First-principles data

corundum (Al2O3), Ge_Al–O_i, charge 0, spin 1/2, about C1 symmetry, nucleus: Al with 7 O at 1.87 to 2.12 Å, 2.01 Å from the atom with the most spin
functional: DD-PBE0 on HSE06 geometries
remark: this charge is never the stable one; the isotropic part lacks core polarization
isotropic ²⁷Al hyperfine coupling a: -31.1 MHz
axial ²⁷Al hyperfine coupling b (A∥ = a + 2b): -0.68 MHz